Computed values

## AgCl(100) [Fm-3m] deposited on Li$_3$TaO$_4$(001) [C2/c]
r2SCAN+rVV10 results
ideal work of separation: 0.51 J m-2
closest atomic contact across the interface: 2.40 Å
interface dipole potential step ΔV: 0.16 eV

## Ir(001) on YF3(111) (β-YF3 structure)
r2SCAN+rVV10 results
remark: this method failed a lab check: a work of adhesion's change between two substrates
ideal work of separation: 0.67 J m-2
interfacial work of adhesion (bounded above by 2γ of the metal): 0.67 J m-2
contact angle: 144 deg

## CdSe(10-10) [P6$_3$mc] deposited on SnO$_2$(110) [P4$_2$/mnm]
r2SCAN+rVV10 results
ideal work of separation: 1.19 J m-2
closest atomic contact across the interface: 2.18 Å
interface dipole potential step ΔV: -0.91 eV

## Fd-3m Ge(100) on P42/ncm AuBr(001)
r2SCAN+rVV10 results
ideal work of separation: 0.34 J m-2
closest atomic contact across the interface: 3.04 Å
interface dipole potential step ΔV: 0.48 eV

## P-4m2 AlGaAs2(001) [zincblende (100)] on I41/amd In2S3(001)
r2SCAN+rVV10 results
ideal work of separation: 0.83 J m-2
closest atomic contact across the interface: 2.46 Å
interface dipole potential step ΔV: 0.09 eV

## P63/mmc AgAlO2(11-20) on Pmc21 ScAlN2(100) [wurtzite (11-20)]
r2SCAN+rVV10 results
ideal work of separation: 2.24 J m-2
closest atomic contact across the interface: 1.95 Å
interface dipole potential step ΔV: 1.46 eV

## P4/mmm NbRu(101) on Fm-3m NaH(100)
r2SCAN+rVV10 results
remark: this method failed a lab check: work of separation
ideal work of separation: 1.20 J m-2

## F-43m AlP(110) on I-42d CuGaS2(110), fit 4
r2SCAN+rVV10 results
work of separation W$_{sep}$: 0.69 J m-2
minimum atom–atom separation across the interface: 2.19 Å
interfacial dipole shift: -0.05 eV

## TiCoSb(110) [F-43m] deposited on AlInP$_2$(100) [P-4m2] [zincblende (110)]
r2SCAN+rVV10 results
ideal work of separation: 2.58 J m-2
closest atomic contact across the interface: 2.22 Å
interface dipole potential step ΔV: -0.24 eV

## IrSi(101) [Pnma] deposited on AlInN$_2$(010) [Pmc2$_1$] [wurtzite (10-10)]
r2SCAN+rVV10 results
remark: this method failed a lab check: work of separation
ideal work of separation: 2.40 J m-2

## Na(110) on NiSi(210) (MnP structure)
r2SCAN+rVV10 results
ideal work of separation: 1.66 J m-2
interfacial work of adhesion (bounded above by 2γ of the metal): 0.53 J m-2
contact angle: 0 deg
interfacial spacing d: 1.73 Å

## Fm-3m SrSe(100) on P21/c La2SiO5(010)
r2SCAN+rVV10 results
ideal work of separation: 0.79 J m-2
closest atomic contact across the interface: 2.50 Å
interface dipole potential step ΔV: 0.62 eV

## Ti$_3$AlC$_2$(0001) [P6$_3$/mmc] deposited on GdVO$_4$(110) [I4$_1$/amd]
r2SCAN+rVV10 results
remark: this method failed a lab check: work of separation
ideal work of separation: 2.80 J m-2

## LaSeF(0001) [P6$_3$/mmc] deposited on BaF$_2$(111) [Fm-3m]
r2SCAN+rVV10 results
ideal work of separation: 1.07 J m-2
closest atomic contact across the interface: 2.28 Å
interface dipole potential step ΔV: 1.94 eV

## BaAg$_5$(0001) [P6/mmm] deposited on MgAl$_2$O$_4$(111) [Fd-3m]
r2SCAN+rVV10 results
remark: this method failed a lab check: work of separation
ideal work of separation: 2.36 J m-2

## Pt(111) [Fm-3m] deposited on HfIr$_3$(111) [Pm-3m]
r2SCAN+rVV10 results
ideal work of separation: 5.24 J m-2
closest atomic contact across the interface: 2.72 Å
work function difference (Pt minus HfIr$_3$): 0.94 eV

## Ga(001) [Cmce] deposited on AuSn$_4$(001) [Ccce]
r2SCAN+rVV10 results
ideal work of separation: 1.04 J m-2
closest atomic contact across the interface: 2.66 Å
work function difference (Ga minus AuSn$_4$): -0.13 eV

## C(0001) (graphite type)–Au(111) interface
r2SCAN+rVV10 results
remark: this method failed its lab check
ideal work of separation: 0.52 J m-2
interfacial work of adhesion (bounded above by 2γ of the metal): 0.52 J m-2
contact angle: 125 deg
experiment: Au on C (diamond): work of adhesion = 0.12 J/m² (liquid metal, contact angle)

## Sr$_2$NI(0001) [R-3m] deposited on LaNbO$_4$(22-1) [C2/c]
r2SCAN+rVV10 results
ideal work of separation: 0.31 J m-2
closest atomic contact across the interface: 3.35 Å
interface dipole potential step ΔV: -0.53 eV

## BaB$_2$Se$_6$(001) [Cmce] deposited on Sm$_2$O$_2$S(0001) [P-3m1]
r2SCAN+rVV10 results
ideal work of separation: 0.43 J m-2
closest atomic contact across the interface: 2.75 Å
interface dipole potential step ΔV: 0.65 eV

## Cmcm NaAlF4(010) on Fm-3m K2S(110)
r2SCAN+rVV10 results
ideal work of separation: 0.54 J m-2
closest atomic contact across the interface: 2.61 Å
interface dipole potential step ΔV: -0.32 eV

## monazite-structured LaPO$_4$(001)–Ag(111) interface
r2SCAN+rVV10 results
remark: this method failed a lab check: a work of adhesion's change between two substrates
ideal work of separation: 0.58 J m-2
interfacial work of adhesion (bounded above by 2γ of the metal): 0.58 J m-2
contact angle: 122 deg

## InGaAs$_2$(100) [P-4m2] [zincblende (110)] deposited on CaSnO$_3$(001) [Pnma]
r2SCAN+rVV10 results
ideal work of separation: 1.23 J m-2
closest atomic contact across the interface: 2.20 Å
interface dipole potential step ΔV: 0.90 eV

## Fe(100) [Im-3m] deposited on HoNiSb(100) [F-43m]
r2SCAN+rVV10 results
remark: this method failed a lab check: work of separation
ideal work of separation: 2.63 J m-2

## WN(10-10) [P-6m2] deposited on RhTe(10-10) [P6$_3$/mmc]
r2SCAN+rVV10 results
ideal work of separation: 0.53 J m-2
closest atomic contact across the interface: 3.01 Å
work function difference (WN minus RhTe): 0.48 eV

## BaHfN$_2$(001) [P4/nmm] deposited on SrCl$_2$(111) [Fm-3m]
r2SCAN+rVV10 results
ideal work of separation: 0.35 J m-2
closest atomic contact across the interface: 3.17 Å
interface dipole potential step ΔV: -0.47 eV

## Nb(111) [Im-3m] deposited on LaOF(101) [P4/nmm]
r2SCAN+rVV10 results
remark: this method failed a lab check: work of separation
ideal work of separation: 1.25 J m-2

## TiN(001) on WSi2(101) (molybdenum disilicide structure)
r2SCAN+rVV10 results
ideal work of separation: 1.89 J m-2
interfacial work of adhesion (bounded above by 2γ of the metal): 1.89 J m-2
contact angle: 87 deg
interfacial spacing d: 1.93 Å

## Pm-3n Nb3Au(110) on I4/mcm CoSn2(101)
r2SCAN+rVV10 results
ideal work of separation: 3.19 J m-2
closest atomic contact across the interface: 2.52 Å
work function difference (Nb$_3$Au minus CoSn$_2$): -0.28 eV

## LaCuOSe(102) [P4/nmm] deposited on GaP(100) [F-43m]
r2SCAN+rVV10 results
ideal work of separation: 1.00 J m-2
closest atomic contact across the interface: 1.90 Å
interface dipole potential step ΔV: -0.98 eV

## P21/c La2SiO5(100) on C2/c Nb2O5(111)
r2SCAN+rVV10 results
ideal work of separation: 1.43 J m-2
closest atomic contact across the interface: 2.02 Å
interface dipole potential step ΔV: -1.44 eV

## Ni$_2$B(101) [I4/mcm] deposited on Pd(111) [Fm-3m]
r2SCAN+rVV10 results
ideal work of separation: 4.13 J m-2
closest atomic contact across the interface: 2.11 Å
work function difference (Ni$_2$B minus Pd): -0.31 eV